{"compound": "AlB2-type TaB2", "space_group": "P6/mmm", "system": "interstitial hydrogen atom (H_i)", "method": "r2SCAN", "interstitial hydrogen binding energy [eV]": -2.64, "relaxation volume Ω_rel of an interstitial hydrogen atom [Å³]": 3.1, "change in total magnetization of the cell upon insertion of one H atom [μB]": 0.00}
{"compound": "Co5Al3", "space_group": "I4/mmm", "system": "interstitial hydrogen atom (H_i)", "method": "r2SCAN", "interstitial hydrogen binding energy [eV]": -0.39, "relaxation volume Ω_rel of an interstitial hydrogen atom [Å³]": 4.3, "change in total magnetization of the cell upon insertion of one H atom [μB]": 0.97, "loss of net moment upon insertion of a single hydrogen atom [μB]": -0.97}
{"compound": "Li2PrAlO4", "space_group": "I-42m", "system": "interstitial hydrogen atom (H_i)", "method": "LDA", "remark": "4f moments left out", "interstitial hydrogen binding energy [eV]": -2.38, "relaxation volume Ω_rel of an interstitial hydrogen atom [Å³]": 2.3, "change in total magnetization of the cell upon insertion of one H atom [μB]": 1}
{"compound": "K3Fe2Co10As36", "space_group": "P-3", "system": "interstitial hydrogen atom (H_i)", "method": "r2SCAN", "interstitial hydrogen binding energy [eV]": -1.07, "relaxation volume Ω_rel of an interstitial hydrogen atom [Å³]": 5.4, "change in total magnetization of the cell upon insertion of one H atom [μB]": 1.96}
{"compound": "YScMg6", "space_group": "P-43m", "system": "interstitial hydrogen atom (H_i)", "method": "r2SCAN", "interstitial hydrogen binding energy [eV]": 1.15, "relaxation volume Ω_rel of an interstitial hydrogen atom [Å³]": 2.2, "change in total magnetization of the cell upon insertion of one H atom [μB]": 0.00}
{"compound": "ZrAsP", "space_group": "C2/m", "system": "interstitial hydrogen atom (H_i)", "method": "r2SCAN", "interstitial hydrogen binding energy [eV]": -0.34, "relaxation volume Ω_rel of an interstitial hydrogen atom [Å³]": 3.5, "change in total magnetization of the cell upon insertion of one H atom [μB]": 0.00}
{"compound": "GaZr4N3", "space_group": "P63/mmc", "system": "interstitial hydrogen atom (H_i)", "method": "r2SCAN", "interstitial hydrogen binding energy [eV]": -0.12, "relaxation volume Ω_rel of an interstitial hydrogen atom [Å³]": 1.2, "change in total magnetization of the cell upon insertion of one H atom [μB]": 0.00}
{"compound": "Ni4GeAs3", "space_group": "P63/mmc", "system": "interstitial H", "method": "r2SCAN+rVV10", "remark": "in a cell of 16 atoms", "interstitial hydrogen binding energy [eV]": -0.90, "relaxation volume Ω_rel of an interstitial hydrogen atom [Å³]": 3.2}
{"compound": "Fe2MnSn", "space_group": "P4/mmm", "system": "interstitial hydrogen atom (H_i)", "method": "r2SCAN", "interstitial hydrogen binding energy [eV]": 0.32, "relaxation volume Ω_rel of an interstitial hydrogen atom [Å³]": -1.1, "change in total magnetization of the cell upon insertion of one H atom [μB]": -0.86, "loss of net moment upon insertion of a single hydrogen atom [μB]": 0.86}
{"compound": "Fe3RuPd12", "space_group": "P4/mmm", "system": "interstitial H", "method": "r2SCAN", "interstitial hydrogen binding energy [eV]": -0.15, "relaxation volume Ω_rel of an interstitial hydrogen atom [Å³]": 3.1, "change in total magnetization of the cell upon insertion of one H atom [μB]": 0.05, "loss of net moment upon insertion of a single hydrogen atom [μB]": -0.05}
{"compound": "Ta2AlB6", "space_group": "P6/mmm", "system": "interstitial hydrogen atom (H_i)", "method": "r2SCAN", "interstitial hydrogen binding energy [eV]": -2.32, "relaxation volume Ω_rel of an interstitial hydrogen atom [Å³]": 5.2, "change in total magnetization of the cell upon insertion of one H atom [μB]": 0.00}
{"compound": "Ti6N7", "space_group": "Cm", "system": "interstitial hydrogen atom (H_i)", "method": "r2SCAN", "interstitial hydrogen binding energy [eV]": 1.25, "relaxation volume Ω_rel of an interstitial hydrogen atom [Å³]": -0.4, "change in total magnetization of the cell upon insertion of one H atom [μB]": 0.00}